{"compound": "α-cristobalite SiO2(101) surface with 4.9 single silanol groups per nm²", "system": "band of the Hf-O stretch of OH bonded to Hf (mixed with the bend of OH bonded to Hf; the higher in wavenumber of 2 such; one mode per cell) at the reacting site before the step Hf-O-H* + ZrCl4 → Hf-O-ZrCl3* + HCl (earlier: HfCl4 binds at O-H and loses Cl as HCl, then H2O replaces the grafted group's Cl with OH, releasing HCl (three times)), supercell cross-section 1.6 nm²", "method": "rev-vdW-DF2", "remark": "not checked against measurements; less sure, as it couples to atoms that were held", "integrated IR absorption intensity per cell, polarised along the surface normal [km/mol]": 0.7}